[DFT-r2SCAN] Pd3Sr2Sb (space group No. 166): spectral extent of optical hyperbolicity = 0.00 eV, mean ε2 over 800–2500 nm (interband only, no Drude term) = 33
[DFT-r2SCAN] AlGa2Pt2 (space group No. 164): L* = 71, a* value = 2, CIE b* = -6, C* = 6
[r2SCAN+U shifted to the HSE06 gap] Rb2Mn(SeO4)2·6H2O (space group P21/c): long-wavelength index of refraction = 1.54, optical dielectric constant = 2.39, refractive index at 589 nm = 1.56, birefringence Δn at long wavelengths = 0.010, double refraction for 589 nm light = 0.010, Abbe no. = 60; vs experiment: size of the birefringence = 0.0164 (monoclinic Tutton's salt, single crystal, at 589 nm)
[DFT-r2SCAN] Ga4Zn3PdY2 (space group No. 115): EFG tensor eigenvalue V_zz for Y = 3.09 ×10²¹ V/m², EFG asymmetry parameter η at the Y site = 0.29, EFG tensor eigenvalue V_zz for Pd = -2.56 ×10²¹ V/m², EFG asymmetry parameter η at the Pd site = 0.00, absolute value of the nuclear quadrupole coupling constant of palladium = 40.8 MHz, highest-frequency Pd NQR line = 12.2 MHz
[DFT-r2SCAN] MoNb3 (space group No. 123): 4d-projected local density of states at the Fermi level per eV per niobium atom = 1.04, 4d-projected local density of states at the Fermi level per eV per molybdenum atom = 0.90
[DFT-r2SCAN] Pt2Ru3W3 (space group No. 47): reflectivity (450 nm) = 62 %, reflectivity (550 nm) = 64 %, reflectivity (633 nm) = 66 %, reflectivity (650 nm) = 66 %
[DFT-r2SCAN] La2AgAl7 (space group P-4m2): ε″ (interband, 0.5 eV) = 77, ε″ (interband, 0.75 eV) = 56, ε″ (interband, 1 eV) = 42, ε″ (interband, 1.25 eV) = 39, ε″ (interband, 1.5 eV) = 35, ε″ (interband, 2 eV) = 29
[DFT-r2SCAN] Pt6ScY (space group No. 123): avg. Bader charge (Y) = 1.79 e, avg. Bader charge (Sc) = 1.72 e, avg. Bader charge (Pt) = -0.59 e
[DFT-r2SCAN] Sn3In4MgBa2 (space group No. 115): worst-axis resistivity scaling figure of merit ρ_0 × λ = 173 ×10⁻¹⁶ Ω m²
[DFT-r2SCAN] InNbZr2 (space group No. 123): magnetization M = 0.00 μ_B/atom
[DFT-r2SCAN] In3Ca2 (space group No. 43) (remark: metallic, and in good metals electrons carry most of the heat): Pugh ratio (K/G) = 1.64, longitudinal sound velocity v_L = 3.82 km s⁻¹, v_t = 2.21 km s⁻¹, mean acoustic wave velocity = 2.46 km s⁻¹, characteristic Debye temperature Θ = 240 K, lower limit of lattice thermal conductivity = 0.49 W/m-K
[DFT-HSE06] ThPd3Ba4O12 (space group No. 166): calculated band gap = 3.55 eV
[DFT-HSE06] orthorhombic TiY2O5 (space group No. 62): calculated minimum direct band gap = 5.32 eV, calculated fundamental gap including spin–orbit effects = 5.19 eV
[DFT-r2SCAN] CrMo2B2 (space group No. 71): mean Mo Bader volume = 12.9 Å^3, mean Cr Bader volume = 9.4 Å^3, mean B Bader volume = 8.7 Å^3
[DFT-r2SCAN] RuCuLi2F8 (space group No. 65): distance between the nearest copper and fluorine atoms = 1.85 Å, distance between the nearest ruthenium and fluorine atoms = 1.87 Å, distance between the nearest lithium and fluorine atoms = 1.94 Å
[r2SCAN+rVV10 shifted to the HSE06 gap] Na6Br5Cl (space group No. 12): direct optical absorption onset E_onset at 1 μm⁻¹ = 5.59 eV, calculated offset of the absorption onset above the band gap = 0.02 eV, direct optical absorption onset E_onset at 10 μm⁻¹ = 6.38 eV, α_dir(589 nm) = 0.00 per μm, η_max of an ideal 0.5 μm thick solar cell (direct transitions only) = 0.0 %
[DFT-r2SCAN] LaNiZn2 (space group R3m): distance between the nearest nickel and zinc atoms = 2.47 Å, nearest-neighbour Zn–Zn distance = 2.59 Å, distance between the nearest lanthanum and nickel atoms = 2.74 Å
[DFT-r2SCAN] ScPt3Al2 (space group P63/mmc): enthalpy of formation = -1.24 eV/atom
[DFT-r2SCAN] Ga2Cu4Hf3 (space group No. 189): enthalpy of formation = -0.36 eV/atom
[r2SCAN+rVV10] C12H8O4 (space group No. 15): electron effective mass m_n* (density of states) = 4.0 m0, effective DOS N_c (T = 300 K) = 2e+20 cm⁻³, E_CB2 − E_CB1 = 0.03 eV, hole effective mass m_h* = 1.5 m0, hole DOS mass m_dh = 2.7 m0, effective density of states in the valence band at 300 K = 1.1e+20 cm⁻³
[DFT-r2SCAN] Zn5Zr4Y (space group No. 123): modulus of rigidity = 48.7 GPa, elastic modulus = 126 GPa, Poisson ratio = 0.29, volumetric mass density = 6.79 g/cm³, bulk modulus = 102 GPa, A_U = 1.1
[DFT-r2SCAN] Nb4InC2S (space group P-6m2): Drude plasma frequency = 4.39 eV, √⟨v_F²⟩ = 5.58 ×10⁵ m/s, ρλ = 15.1 ×10⁻¹⁶ Ω m², minimum plasma energy ħω_p = 2.10 eV, Drude plasma energy (maximum over directions) = 5.17 eV, ρλ product along the best axis = 11.2 ×10⁻¹⁶ Ω m²
[r2SCAN+rVV10] C7H6O3S (space group P21/c): hole effective mass along b = 2.0 m0
[DFT-r2SCAN] Rh3LaGeB (space group No. 63): mean La Bader volume = 21.2 Å^3, mean Rh Bader volume = 19.3 Å^3, mean Ge Bader volume = 16.1 Å^3, mean B Bader volume = 7.2 Å^3